rhombohedral Na3BiCl6 in R-3 was studied in r²SCAN+rVV10, where its electron DOS effective mass equals 4.4 m₀, its CB effective density of states at 300 K equals 2.3e+20 per cm³, its energy separation to the next conduction band equals 0.11 eV, its hole eff. mass equals 4.5 m₀, its hole DOS effective mass equals 5.5 m₀ and its effective valence band density of states (300 K) equals 3.2e+20 per cm³. Within DFT-r2SCAN, tetragonal SrY2Au2 in P4/mbm is found to have an interband imaginary permittivity ε″ at 0.5 eV of 77, an interband imaginary permittivity ε″ at 0.75 eV of 41, an interband imaginary permittivity ε″ at 1 eV of 33, an interband imaginary permittivity ε″ at 1.25 eV of 29, an interband imaginary permittivity ε″ at 1.5 eV of 21 and an interband imaginary permittivity ε″ at 2 eV of 11. monoclinic XeF3 in P21/c was studied in r²SCAN+rVV10, where its effective mass of electrons at an angle of 20° to the normal of the ab plane equals 1.7 m₀, its conduction-band effective mass at 20° from the a axis equals 2.4 m₀ and its electron mass parallel to the b-axis equals 3.7 m₀. tetragonal Mn2Rh9Ir in P4/mmm was studied in DFT-r2SCAN, where its maximum spin moment within an atomic sphere equals 3.73 μ_B. monoclinic KFePd3O8 in Cm was studied in DFT-r2SCAN, where its me* along c equals 2.3 m₀ and its electron mass parallel to the b-axis equals 5.8 m₀. Within DFT-r2SCAN, tetragonal Ni5GaB in P4/mmm is found to have a logarithmic volume derivative of the magnetic moment of 1.30 and a bulk modulus of 218 GPa. orthorhombic Sr2Bi3 in Immm was studied in r²SCAN+rVV10, where its absorption cross section per unit volume of a small sphere in water from 400 to 700 nm equals 12 μm²/μm³ and its absorption cross section per unit volume of a small sphere in water from 700 to 1350 nm equals 3.4 μm²/μm³. Within r²SCAN+rVV10, monoclinic Ag2HgBr3Cl in Cm is found to have a nearest-neighbour Hg–Br distance of 2.60 Å, a nearest-neighbour Ag–Cl distance of 2.68 Å and a nearest-neighbour Ag–Br distance of 2.72 Å. Within r²SCAN+rVV10, SrLa2GaN in P4/mmm is found to have an electronic DOS at the Fermi energy of 0.53 per eV per atom. trigonal Y2PdGa6 in P-3m1 was studied in DFT-r2SCAN, where its n(Y 4d) per atom summed over filled states equals 2.2, its yttrium 4d band centre (filled states only, Fermi level at zero) equals -2.36 eV, its n(Pd 4d) per atom summed over filled states equals 9.2, its palladium 4d band centre (filled states only, Fermi level at zero) equals -3.58 eV, its n(Ga 4s) per atom summed over filled states equals 1.0 and its gallium 4s band centre (filled states only, Fermi level at zero) equals -6.49 eV. triclinic C20H36Cl2CuN12O8 in P-1 was studied in r²SCAN+rVV10, where its hole eff. mass (a direction) equals 3.1 m₀. rhombohedral Na4MgNp3N8 in R-3m was studied in DFT-r2SCAN, where its principal component of the electric field gradient at the magnesium site equals 1.12 ×10²¹ V/m², its EFG asymmetry parameter η at the Mg site equals 0.00, its magnitude of CQ(Mg) equals 5.38 MHz and its highest pure quadrupole resonance frequency of magnesium equals 1.61 MHz.